Simulation summary

Compound  Space group  Method  Result
MgMnF6  P-31c  r2SCAN+U  Néel temperature TN 2.0 K; TMF 2.8 K; asymptotic Curie temperature -0.28 K; bandwidth of spin-wave excitations 0.59 meV; maximum magnon velocity 0.18 km s⁻¹; lowest magnon velocity 0.13 km s⁻¹
Y3Ir2Si4  C2/m  r2SCAN  plasma energy ħω_p 2.68 eV; rms Fermi velocity ⟨v_F²⟩^(1/2) 3.57 ×10⁵ m/s; product of resistivity and mean free path 26.3 ×10⁻¹⁶ Ω m²; lowest free-carrier plasma energy 2.16 eV; ωp,max 2.92 eV; ρλ product along the best axis 22.7 ×10⁻¹⁶ Ω m²
Pd4Ag4Au  I4/mmm  r2SCAN  minimum Pd–Pd interatomic distance 2.75 Å; Pd–Ag nearest-neighbor distance 2.81 Å; Pd–Au nearest-neighbor distance 2.86 Å
ZrGa6Al  Cmmm  r2SCAN  volume 18 Å^3/atom